Computed values

DFT-r2SCAN gives He migration by the interstitial mechanism in Ni3Al [Pm-3m] (at the highest saddle for diffusion in three dimensions, He next to 1 Ni and 1 Al) (remark: run without spin, though r2SCAN would give the crystal moments) a He Bader charge of -0.18 e and a volume of the He atom's Bader basin of 3.8 Å3.

r2SCAN+rVV10 gives one He atom in Na2Si2O5 glass (at one cell's bottleneck, in a ring of 4 Na, 1 Si and 5 O atoms, centred 1.21 Å from the nearest atom of the undisturbed glass, closest contact He to Na 1.92 Å, at the transition state) (remark: a learned potential made the glass; bonds of the glass change) a net Bader charge of the helium atom of -0.02 e, a greatest distance moved by any atom of the glass of 0.78 Å and a ΔE_strain of the amorphous host of 0.26 eV.

r2SCAN+rVV10 gives one He atom in GeO2 glass (at one cell's bottleneck, in a ring of 7 Ge and 7 O atoms, centred 1.95 Å from the nearest atom of the undisturbed glass, closest contact He to O 2.32 Å, at the transition state) (remark: a learned potential made the glass) a net Bader charge of the helium atom of -0.02 e, a greatest distance moved by any atom of the glass of 0.42 Å and a ΔE_strain of the amorphous host of 0.12 eV.

DFT-r2SCAN predicts that an additional He atom in a-Ru50Ta50 (in one cell, at the most stable site, with nearby atoms Ta 1.96, Ru 2.42, Ru 2.56 Å away) (remark: a learned potential made the glass) has a net Bader charge of the helium atom of -0.11 e, an approximate partial atomic volume of helium of 11.3 Å3 and a largest displacement magnitude among host atoms (on Ru) of 1.31 Å.

DFT-r2SCAN gives interstitial He in W [Pm-3n] (another low site, He next to 4 W, 1.61 Å from the nearest ideal W site) a He Bader charge of -0.20 e and a volume of the He atom's Bader basin of 3.4 Å3.

DFT-r2SCAN gives interstitial He in ScAl [Pm-3m] (most stable site, He next to 2 Sc) a He Bader charge of -0.18 e and a volume of the He atom's Bader basin of 4.6 Å3.